When monoclinic LaBr2Cl (space group #11) is calculated with r2SCAN+rVV10, the calculated least direct gap slope with log volume is -1.55 eV and the hydrostatic bulk modulus is 33.6 GPa.
We ran r2SCAN + spin-orbit coupling on triclinic C8H9BrN2O4 (space group #2) and found that its valence spin splitting is 0.00 meV, its valence spin splitting coefficient α is 0.00 eV Å, its conduction spin splitting is 0.00 meV and its conduction spin splitting coefficient α is 0.00 eV Å.